Simulation summary

r²SCAN gives orthorhombic IrNi3 (Pmm2) an average Bader charge of Ni of 0.15 e and an average Bader charge of Ir of -0.45 e.
r2SCAN+U gives SrMoO3 (P-1) an average Bader charge of Sr of 1.63 e, an average Bader charge of Mo of 2.33 e and an average Bader charge of O of -1.32 e.
r2SCAN+U gives triclinic Mn3Na2O7 (P-1) an average Bader charge of Na of 0.89 e, an average Bader charge of Mn of 1.99 e and an average Bader charge of O of -1.11 e.
r²SCAN gives tetragonal TbB4 (terbium tetraboride) (P4/mbm) an average Bader charge of Tb of 1.69 e and an average Bader charge of B of -0.42 e.
r2SCAN+rVV10 gives Tl3PaSn2S6 (C2/m) an average Bader charge of Tl of 0.60 e, an average Bader charge of Pa of 2.28 e, an average Bader charge of Sn of 1.11 e and an average Bader charge of S of -1.05 e.
r2SCAN+U+rVV10 gives CdMnCl6 (R-3m) an average Bader charge of Cd of 1.23 e, an average Bader charge of Mn of 1.66 e and an average Bader charge of Cl of -0.48 e.
r2SCAN+rVV10 predicts that monoclinic AuPtBaSb2 (P2_1/m) has an average Bader charge of Ba of 1.31 e, an average Bader charge of Pt of -1.10 e, an average Bader charge of Au of -0.63 e and an average Bader charge of Sb of 0.21 e.
r²SCAN gives hexagonal InMn3Sb5 (P6/mmm) an average Bader charge of Mn of 0.36 e, an average Bader charge of In of 0.47 e and an average Bader charge of Sb of -0.31 e.
r2SCAN+rVV10 predicts that monoclinic GeNbTe6 (C2/m) has an average Bader charge of Ge of 0.25 e, an average Bader charge of Nb of 1.28 e and an average Bader charge of Te of -0.26 e.
r2SCAN+rVV10 gives tetragonal K2PdBr4 (dipotassium tetrabromopalladate) (P4/mmm) an average Bader charge of K of 0.85 e, an average Bader charge of Pd of 0.44 e and an average Bader charge of Br of -0.53 e.
r2SCAN+rVV10 predicts that monoclinic Cs2SiPo3 (C2/m) has an average Bader charge of Cs of 0.76 e, an average Bader charge of Si of 0.49 e and an average Bader charge of Po of -0.67 e.
r²SCAN predicts that rhombohedral Pb2InAuCa4 (R-3m) has an average Bader charge of Ca of 1.35 e, an average Bader charge of Au of -1.49 e, an average Bader charge of In of -0.77 e and an average Bader charge of Pb of -1.56 e.
r²SCAN gives orthorhombic Al2ZnIr2CoZr3 (Amm2) an average Bader charge of Zr of 1.63 e, an average Bader charge of Co of -2.26 e, an average Bader charge of Ir of -2.59 e, an average Bader charge of Zn of -0.21 e and an average Bader charge of Al of 1.38 e.
r2SCAN+rVV10 gives monoclinic CoNiTe4 (P2/m) an average Bader charge of Ni of 0.05 e, an average Bader charge of Co of 0.11 e and an average Bader charge of Te of -0.04 e.
r²SCAN gives tetragonal Pd2MgCa2 (P4/mbm) an average Bader charge of Ca of 1.33 e, an average Bader charge of Mg of 1.02 e and an average Bader charge of Pd of -1.84 e.
r²SCAN predicts that trigonal RhSi2O13P3 (P321) has an average Bader charge of Rh of 1.56 e, an average Bader charge of Si of 3.38 e, an average Bader charge of P of 3.90 e and an average Bader charge of O of -1.54 e.
r²SCAN gives hexagonal NiNdP (P6_3/mmc) an average Bader charge of Nd of 1.61 e, an average Bader charge of Ni of -0.39 e and an average Bader charge of P of -1.22 e.
r²SCAN gives tetragonal Au3AgCa2Ge4 (P-4m2) an average Bader charge of Ca of 1.46 e, an average Bader charge of Ag of -0.22 e, an average Bader charge of Au of -0.95 e and an average Bader charge of Ge of 0.04 e.
r²SCAN gives tetragonal Ru5CoHf2B2 (P4/mbm) an average Bader charge of Hf of 1.74 e, an average Bader charge of Co of 0.17 e, an average Bader charge of Ru of -0.58 e and an average Bader charge of B of -0.38 e.
r2SCAN+U gives trigonal UGaRbCl6 (P-31c) an average Bader charge of Rb of 0.90 e, an average Bader charge of Ga of 0.78 e, an average Bader charge of U of 2.44 e and an average Bader charge of Cl of -0.68 e.
r²SCAN gives monoclinic YbPS3 (P2_1/c) an average Bader charge of Yb of 1.59 e, an average Bader charge of P of 1.25 e and an average Bader charge of S of -0.95 e.
r²SCAN gives hexagonal In4Ir2Sc3 (P-6) an average Bader charge of Sc of 1.55 e, an average Bader charge of Ir of -1.84 e and an average Bader charge of In of -0.24 e.
r²SCAN predicts that tetragonal TaTi4C4 (I4/m) has an average Bader charge of Ti of 1.65 e, an average Bader charge of Ta of 1.23 e and an average Bader charge of C of -1.96 e.
r2SCAN+U predicts that triclinic Co2CrV3P6O24 (P1) has an average Bader charge of Co of 1.52 e, an average Bader charge of Cr of 2.02 e, an average Bader charge of V of 2.24 e, an average Bader charge of P of 3.90 e and an average Bader charge of O of -1.47 e.